When Zn2OH(OH) (space group Cmc21) is calculated with an optimally tuned hybrid (PBE-based, with a spin-orbit correction), the theoretical difference between the minimum direct gap and the fundamental gap with the optimally tuned hybrid functional is 0.02 eV.
When Cs3Cu3Sb2O8 (space group R-3m) is calculated with an optimally tuned hybrid (PBE-based, with a spin-orbit correction), the theoretical difference between the minimum direct gap and the fundamental gap with the optimally tuned hybrid functional is 0.01 eV.
We ran an optimally tuned hybrid (PBE-based) on Al$_3$F$_{11}$ (space group P2$_1$/c) and found that its theoretical difference between the minimum direct gap and the fundamental gap with the optimally tuned hybrid functional is 0.04 eV, its tuned fraction of short-range exact exchange is 49.3 % and its Wannier spread Ω of the orbital used for tuning is 0.52 Å².
We ran an optimally tuned hybrid (PBE-based, with a spin-orbit correction) on Al$_4$PS$_2$Br$_5$ (space group Cmc2$_1$) and found that its theoretical difference between the minimum direct gap and the fundamental gap with the optimally tuned hybrid functional is 0.15 eV.